First-principles data

formula  system  theory  remark  WBI of the In–As bond to the leaving group  q$_{IAO}$(central In) [e]  IAO charge on the leaving As [e]
first transition state for In–As bond cleavage in In(OH)$_2$(H$_2$O)-AsH$_2$ (InAs cluster model) by HF in water  no further explicit waters, etchant at 1 mol/L, a path on which the metal first binds the new group; at this point: 2 H transfers  ωB97M-V/SMD//B3LYP-D4  -  0.76  1.45  0.16
third transition state of In-As bond oxidation in an In(OH)$_2$(H$_2$O)-AsH$_2$ cluster representing InAs, by H$_2$O$_2$ in water  4 further explicit waters, etchant at 1 mol/L, multistep oxidation; at this point: In-As breaks  ωB97M-V/SMD//B3LYP-D4  the vibrations don't confirm a saddle  0.22  1.51  0.64